First-principles data

1. the gas-phase reaction GeH3(OiPr) → GeH3(OH) + propene: PBE0-D3(BJ) size of the imaginary frequency along the reaction coordinate at the transition state 1836 cm-1, internuclear distance of the partially broken C-H bond in the activated complex 1.349 angstrom, internuclear distance of the partially broken O-C bond in the activated complex 1.962 angstrom, forming O-H bond length in the transition state 1.291 angstrom